Simulation summary

| Compound | Symmetry | System | Theory | Calculated direct gap Eg,dir [eV] |
|---|---|---|---|---|
| ZrSnSe4 | I-4 | +1.5% biaxial strain in the (110) plane | DFT-r2SCAN | 1.258 |